DFT results

With r2SCAN, we obtain for AuTh<sub>2</sub>N<sub>2</sub> (I4/mmm, no. 139) a net spin moment of 0.00 μB per atom.